First-principles data

- Sc4Bi3S in Cmmm: DFT (PBEsol) lowest optical phonon at the zone centre (negative if imaginary) 55.09 cm⁻¹
- C6H3Cl2NO2 in P21/m, at 4 GPa: r2SCAN+D3(BJ) lowest optical phonon at the zone centre (negative if imaginary) 38.70 cm⁻¹
- Ga1 In1 Ti10 Zn8 in I4/mmm: PET-MAD-S 1.6 (machine-learned potential) lowest optical phonon at the zone centre (negative if imaginary) 61.56 cm⁻¹
- Ti4MoRh3 in P4/mmm: PET-OMat-S (machine-learned potential) lowest optical phonon at the zone centre (negative if imaginary) 66.51 cm⁻¹
- Cd3 Pb3 S2 Se4 in P3̄m1: PET-OMat-S (machine-learned potential) lowest optical phonon at the zone centre (negative if imaginary) -32.61 cm⁻¹
- Co2 Mn5 Ni5 in C2/m: PET-OMat-S (machine-learned potential) lowest optical phonon at the zone centre (negative if imaginary) 143.4 cm⁻¹
- Cl5 H1 Si2 in P2₁/c, at p = 1.5 GPa: rVV10 lowest optical phonon at the zone centre (negative if imaginary) 18.01 cm⁻¹
- Al1 In1 Sb2 in R3m, +2% biaxial strain parallel to (0001), zero out-of-plane strain: DFT (PBEsol) lowest optical phonon at the zone centre (negative if imaginary) 41.33 cm⁻¹
- Al1 As5 Ga4 in I4̄, +1.5% (001) biaxial strain: GFN1-xTB (tight binding) lowest optical phonon at the zone centre (negative if imaginary) 73.31 cm⁻¹
- Te4 V3 in R3̄: DFT (PBEsol) lowest optical phonon at the zone centre (negative if imaginary) 20.01 cm⁻¹
- Co1 Fe1 Ni3 in Cmcm: EAM (force field) lowest optical phonon at the zone centre (negative if imaginary) 127.3 cm⁻¹
- Bi2 Se2 Sn1 Te2 in Imm2: PET-MAD-S 1.6 (machine-learned potential) lowest optical phonon at the zone centre (negative if imaginary) -66.10 cm⁻¹
- carbon disulphide in P4₂/mnm, +2.25% (001) biaxial strain: PET-OMAD-S+D3(BJ) (machine-learned potential) (remark: doubtful: it relaxed to a cell whose proportions differ from the given one's by over 8%) lowest optical phonon at the zone centre (negative if imaginary) 33.64 cm⁻¹
- Sc2ZrNiCu2Al3 in Amm2: DFT (PBEsol) lowest optical phonon at the zone centre (negative if imaginary) 146.1 cm⁻¹
- Ba2 Bi1 Cu2 F2 Sb1 in P4mm: SevenNet-l3i5 (machine-learned potential) lowest optical phonon at the zone centre (negative if imaginary) -66.37 cm⁻¹
- Au1 Rh1 Se2 in P6₃/mmc: DFT (PBEsol) lowest optical phonon at the zone centre (negative if imaginary) 20.31 cm⁻¹
- C3 N3 Ti4 V2 in P3m1: DFT (PBEsol) lowest optical phonon at the zone centre (negative if imaginary) 64.66 cm⁻¹
- Cu2 Ga4 V1 Zr1 in P4mm: DFT (PBEsol) lowest optical phonon at the zone centre (negative if imaginary) 77.27 cm⁻¹
- Al1 Hf7 N2 in Fm3̄m: PET-MAD-S 1.6 (machine-learned potential) lowest optical phonon at the zone centre (negative if imaginary) 62.74 cm⁻¹
- Al3 Bi3 In3 P2 Sb1 in Pmm2: PET-OMAD-S (machine-learned potential) lowest optical phonon at the zone centre (negative if imaginary) 26.12 cm⁻¹
- Hf3VN in C2/m: PET-OMAD-S (machine-learned potential) lowest optical phonon at the zone centre (negative if imaginary) 51.56 cm⁻¹
- Ge1 I4 Li2 in I4/mmm: BEEF-vdW lowest optical phonon at the zone centre (negative if imaginary) -183.8 cm⁻¹
- Ru3Co2Ag5 in R-3m: MACE-MPA-0 (machine-learned potential) lowest optical phonon at the zone centre (negative if imaginary) 48.62 cm⁻¹
- LaGa2 in P6/mmm: HISS lowest optical phonon at the zone centre (negative if imaginary) 72.84 cm⁻¹
- NaPb2Fe2N3 in C2/c: PET-OMat-S (machine-learned potential) lowest optical phonon at the zone centre (negative if imaginary) 16.44 cm⁻¹
- Al1 Mg2 O6 V1 in R3: DFT (PBEsol) lowest optical phonon at the zone centre (negative if imaginary) 239.2 cm⁻¹, mean electronic relative permittivity 4.907, long-wavelength refractive index (mean over directions) 2.215, birefringence (extraordinary less ordinary index) -0.177
- Ti3Pt in Pm-3m: SevenNet-l3i5 (machine-learned potential) lowest optical phonon at the zone centre (negative if imaginary) 118.8 cm⁻¹
- Al8 W1 in I4/mmm: DFT (PBEsol) lowest optical phonon at the zone centre (negative if imaginary) 111.5 cm⁻¹
- Ba2MgAg3Sn4 in P-4m2: PET-OMat-S (machine-learned potential) lowest optical phonon at the zone centre (negative if imaginary) 36.76 cm⁻¹
- Mg5Co6Al in Immm: DFT (PBEsol) lowest optical phonon at the zone centre (negative if imaginary) -43.44 cm⁻¹
- Cd1 Co1 O1 S1 in P4/nmm: CHGNet 0.3.0 (machine-learned potential) lowest optical phonon at the zone centre (negative if imaginary) 18.01 cm⁻¹
- Al5 As4 In2 Sb3 in R3m: PET-OMat-S (machine-learned potential) lowest optical phonon at the zone centre (negative if imaginary) 28.82 cm⁻¹